[HSE06] Mg4Pt2GaSi (space group P-6m2, #187), (11-20) facet, slab thickness = 4.3 Å (remark: doubtful: it includes the strain energy of another functional's geometry): surface energy = 1.18 J/m^2
[HSE06] Sc3RuCoGa4 (space group P3, #143), Al dopant on a Ga site (4-fold site), 1 out of 12: energy of substitution = -0.01 eV
[LDA] chalcopyrite MgGeP2, Ni dopant on a Ge site, 1 out of 8: total spin magnetic moment of the cell = 0.027 Bohr magnetons, highest spin magnetic moment among all atomic sites = 0.008 Bohr magnetons
[WC] FeF2 (space group C2/m, #12), (110) facet, slab thickness = 12.0 Å (remark: not the ground state): theoretical VBM–CBM gap = 0.22 eV
[HSE06] RuNiCuAl2 (space group I4mm, #107), (110) facet, slab thickness = 6.3 Å: theoretical VBM–CBM gap = 0.00 eV
[PET-MAD-S 1.6 (machine-learned potential)] W3Mo2Si10 (space group I4/mmm, #139): elastic constant C44 = 186.7 GPa, ν (Hill average) = 0.154
[vdW-DF-cx] Pt4Ag (space group C2/m), (100) surface, 12.2 Å film: workfunction = 5.58 eV
[r²SCAN] Ru2CuAl3 (space group P4/nmm, #129), (100) facet, slab thickness = 8.5 Å: average nearest-neighbor distance ⟨dNN⟩ = 2.514 Å, distance between the top and bottom atomic planes of the slab = 6.429 Å, shortest interatomic contact = 2.436 Å
[rev-vdW-DF2] KLi6TaO6 (space group R-3m, #166), neutral Ta monovacancy, 56-atom host supercell: total spin magnetic moment of the cell = 5.001 Bohr magnetons, highest spin magnetic moment among all atomic sites = 0.572 Bohr magnetons
[PBEsol] HfPdSi (space group Pnma, #62): heat of formation = -1.03 eV per atom
[HSE06] CaAu3Sn3 (space group P21/m, #11), (010) facet, slab thickness = 9.4 Å: workfunction = 4.11 eV
[PBEsol] Ti3Rh (space group Cmcm), (001) surface, 4.4 Å film: surface energy = 2.16 J/m^2
[MVS] Ge2O3 (space group R-3, #148): me* = 1.15 m₀
[MACE-MPA-0 (machine-learned potential)] RhCo2 (space group Fd-3m, #227), neutral Rh antisite on the Co site, 24-atom simulation cell, Co-rich chemical potentials: E_form = 0.56 eV
[SG4] Ba2AgCu (space group R3m, #160), (11-20) facet, slab thickness = 6.9 Å (remark: doubtful: it includes the strain energy of another functional's geometry): surface energy = 0.55 J/m^2
[TM] Pd9Sn2Bi (space group P4/mmm, #123) (remark: doubtful: it includes the strain energy of another functional's geometry): heat of formation = -0.49 eV per atom